A surface Hf atom (bonded to 5 O, and to 3 F of the adsorbate; 1.1 Å below the adsorbate-free surface's top heavy atom) beside intact adsorbed WF6 on clean m-HfO2(001) (adsorption density 0.95 nm⁻²) was studied in r2SCAN ΔSCF on r2SCAN+rVV10 geometries (remark: its lab check passed, but had no case like this; the surface is metastable, as it has a lower form; at best metastable, as a reacted form is lower; a bond of the surface opens; less sure for a transition metal in a compound), where its Hf 4f7/2 CLS relative to the substrate component equals 0.60 eV, its initial-state component of the Hf 4f7/2 binding energy shift with respect to the substrate line equals 0.41 eV and its final-state contribution to the Hf 4f7/2 core-level shift relative to the substrate peak equals 0.19 eV.